DFT results

A15 AuTa3, uniaxial strain ∥ [001]: -0.5%; DFT-r2SCAN; theoretical band-gap energy 0.00 eV; vs expt.: unstrained AuTa3 (A15, Pm-3n): band gap = 0 eV (a metal, no gap)
trigonal Zn2Mg2SSe3 (space group P3m1, #156), +2% [11-20] uniaxial strain, lateral dimensions fixed; DFT-PBEsol; theoretical band-gap energy 1.42 eV
Ga2AlP2Sb (space group I-4m2); r²SCAN0; theoretical band-gap energy 2.08 eV
monoclinic GaGe3C3N (space group Pm, #6); DFT-PBEsol; theoretical band-gap energy 1.88 eV
Nb2Si (space group I4/mcm), on the lattice of Mo2Si; DFT-PBEsol; theoretical band-gap energy 0.00 eV
trigonal Al3GaIn2Sb6 (space group P3m1, #156); DFT (LDA); theoretical band-gap energy 0.00 eV
Y6C3Se2S (space group C2/m), at 3 GPa; DFT-r2SCAN (remark: doubtful: the gap is so narrow that the bands may be crossed or inverted); theoretical band-gap energy 0.04 eV
PdAlF6 (space group C2/m); rVV10; theoretical band-gap energy 0.00 eV
Ca2SnPtO6 (space group C2/m); DFT-HSE06; theoretical band-gap energy 3.24 eV
tetragonal Ag2SrSiSe4 (space group I-42m, #121), with the lattice vectors of BaAg2SiSe4; DFT-PBEsol (remark: doubtful: the gap is so narrow that the bands may be crossed or inverted); theoretical band-gap energy 0.04 eV
trigonal AlYN2 (space group P3m1, #156), uniaxial strain ∥ [1-100]: +1.5%; DFT (LDA); theoretical band-gap energy 1.77 eV
tetragonal Mg2SrP2 (space group I4/mmm, #139); DFT-HSE06; theoretical band-gap energy 1.25 eV